Computed values

## Zr₃Rh₂Au (space group P4/mmm, no. 123)
r2SCAN results
atomic volume: 18.4 Å3/atom

## V₅RhGa₂ (space group P-4m2, no. 115)
r2SCAN results
atomic volume: 13.3 Å3/atom